According to r2SCAN, Ba2C2Cl (C2/c) has a mean distance d_avg of the 6 nearest atoms from the Cl site of 3.334 Å. At the HSE06 level, K₃Rb₃H₄Cl₂ (C2) shows a mean distance d_avg of the 6 nearest atoms from the Cl site of 3.163 Å.